r²SCAN run on MnTa4S8 (P63/mmc) finished: highest phonon frequency ω_max = 393 cm⁻¹, arithmetic mean of the phonon frequencies = 244 cm⁻¹, Debye temperature from the mean lattice vibrational frequency = 468 K, width of the largest phonon bandgap = 81 cm⁻¹, zero-point vibrational energy (ZPVE) = 45.3 meV per atom, gravimetric heat capacity at constant volume (298 K) = 0.275 J/(g K)
r²SCAN run on MgS (magnesium sulfide) (R3m) finished: √⟨u²⟩ per Cartesian component for Mg at 298 K = 0.112 Å, √⟨u²⟩ per Cartesian component for S at 298 K = 0.105 Å
r²SCAN run on BaLa2F8 (C2/m) finished: vibrational free energy F_vib at T = 50 K = 39 meV per atom, vibrational free energy F_vib at T = 100 K = 36 meV per atom, vibrational free energy F_vib at T = 200 K = 20 meV per atom, vibrational free energy F_vib at T = 298 K = -5 meV per atom, vibrational free energy F_vib at T = 600 K = -126 meV per atom, vibrational free energy F_vib at T = 1000 K = -344 meV per atom
r²SCAN run on stillwellite-type barium borophosphate, at 300 K finished: frequency below which phonons contribute 50% of κL = 60 cm⁻¹, frequency below which phonons contribute 90% of κL = 605 cm⁻¹
r2SCAN+U run on CaCoSi2O6 (C2/c), at 600 K finished: median mean free path of heat-carrying phonons = 7.6 nm, median group velocity of heat-carrying phonons = 3.6 km/s, median τ of heat-carrying phonons = 2.1 ps
r2SCAN + spin-orbit coupling run on CsVO3 (cesium metavanadate) (Pbcm), hole-type charge carriers (remark: The holes are so heavy that they may hop rather than move in bands, which the calculation assumes) finished: maximum S²σ/τ at 300 K = 14 ×10¹⁰ W/(m K² s), maximum S²σ/τ at 600 K = 15 ×10¹⁰ W/(m K² s), maximum S²σ/τ at 900 K = 15 ×10¹⁰ W/(m K² s)
r²SCAN run on defect spinel Zn2Ti3O8 finished: mean linear thermal expansivity at 200 K = 4.2 ppm/°C, mean linear thermal expansivity at 300 K = 5.7 ppm/°C, mean linear thermal expansivity at 400 K = 6.6 ppm/°C, mean linear thermal expansivity at 500 K = 7.0 ppm/°C, mean linear thermal expansivity at 700 K = 7.5 ppm/°C, mean linear thermal expansivity at 1000 K = 7.8 ppm/°C
r²SCAN run on zinc-blende aluminum arsenide (F-43m), at 600 K finished: median mean free path of heat-carrying phonons = 160 nm, median group velocity of heat-carrying phonons = 3.2 km/s, median τ of heat-carrying phonons = 43 ps